{"compound": "(11-20) niobium phosphide surface", "space_group": "P-6m2", "system": "film 9.9 angstroms in thickness", "method": "PBEsol+SOC", "density of states N(E) averaged over approximately EF ± 0.2 eV [states/eV per atom]": 0.580}
{"compound": "RuIr", "space_group": "P-3m1", "system": "(10-10) surface, 9.4 Å film", "method": "r²SCAN", "density of states N(E) averaged over approximately EF ± 0.2 eV [states/eV per atom]": 1.251}
{"compound": "(010) As2CrFe surface", "space_group": "Pmc21", "system": "film 18.1 angstroms in thickness", "method": "PBEsol", "density of states N(E) averaged over approximately EF ± 0.2 eV [states/eV per atom]": 0.708, "electron spin polarization in an energy window around EF [%]": -27.10, "maximum spin magnetic moment on a single atom [μ_B]": 2.069}
{"compound": "niobium mononitride", "system": "thin (10-10)-oriented layer, thickness: approx. 8 Å", "method": "r²SCAN+SOC", "density of states N(E) averaged over approximately EF ± 0.2 eV [states/eV per atom]": 0.410}
{"compound": "WGeSi", "system": "(001) film, about 12 Å thick ({110} on the underlying tetragonal axes), with Hf for the outermost Ge", "method": "PBEsol", "density of states N(E) averaged over approximately EF ± 0.2 eV [states/eV per atom]": 0.933}
{"compound": "Si2TaTi", "space_group": "Immm", "method": "PBEsol", "density of states N(E) averaged over approximately EF ± 0.2 eV [states/eV per atom]": 0.480}
{"compound": "(001) CoFe surface", "space_group": "P2/c", "system": "film 8.0 angstroms in thickness", "method": "PBEsol", "density of states N(E) averaged over approximately EF ± 0.2 eV [states/eV per atom]": 0.979, "electron spin polarization in an energy window around EF [%]": -59.18, "maximum spin magnetic moment on a single atom [μ_B]": 2.764}
{"compound": "(11-20) CMoSTi surface", "space_group": "P-6m2", "system": "film 4.8 angstroms in thickness", "method": "PBE", "density of states N(E) averaged over approximately EF ± 0.2 eV [states/eV per atom]": 0.784}